DFT results

According to r²SCAN, double perovskite Gd₂ZnTiO₆ has a magnetic moment of 0.0 μB/atom.

At the r²SCAN level, C54 TiGe₂ shows a magnetic moment of 0.0 μB/atom.

At the r²SCAN level, Zr₂S (space group P6₃/mmc) shows a magnetic moment of 0.0 μB/atom.

According to r²SCAN, Ca₃LaAu₂ (space group Pmc2₁) has a magnetic moment of 0.0 μB/atom.

At the r²SCAN level, Y₄HfN₅ (space group I4) shows a magnetic moment of 0.0 μB/atom.

According to r²SCAN, Hf2TcIn (space group Fm-3m) has a magnetic moment of 0.0 μB/atom.

According to r²SCAN, CrSi2-type TaGe₂ has a magnetic moment of 0.0 μB/atom.

At the r²SCAN level, ZnBe2Se3 (space group Cc) shows a magnetic moment of 0.0 μB/atom.

At the r²SCAN level, Mg3Se2S (space group P-3m1) shows a magnetic moment of 0.0 μB/atom.

According to r²SCAN, double perovskite Ba₂InNbO₆ has a magnetic moment of 0.0 μB/atom.

At the r2SCAN+rVV10 level, CdPo (space group F4̄3m) shows a magnetic moment of 0.0 μB/atom.

At the r²SCAN level, Ag₂GeO₃ (space group P2₁2₁2₁) shows a magnetic moment of 0.0 μB/atom.

At the r2SCAN+rVV10 level, Ni₂CrS₄ (space group Imma) shows a magnetic moment of 0.3 μB/atom.

According to r²SCAN, Ir₂HfSi (space group Cmcm) has a magnetic moment of 0.0 μB/atom.

According to r²SCAN, AlB2-type MnB₂ has a magnetic moment of 0.0 μB/atom. As measured, MnB2 (P6/mmm) has a saturation moment per atom of 0.0833 μB (AlB2 type, bulk magnetic measurements).

At the r²SCAN level, In₂AlN₃ (space group Cmc2₁) shows a magnetic moment of 0.0 μB/atom.